DFT results

## V_O + S near the interface of a-La2O3 on a-SiO2, 1.8 Å into the amorphous La2O3 from interface 1
r2SCAN results
remark: one site in one model; a metastable level in HSE06; the glass itself may hold the carrier; the passivant doesn't stay bonded at the defect; the defect moves or rebonds away from this site; includes a wider rearrangement of the stack; an unsure charge correction; its depth differs with its charge; the same calculation in HSE06 missed its lab check
Et − Ev (+6/+5), a-La2O3: 2.94 eV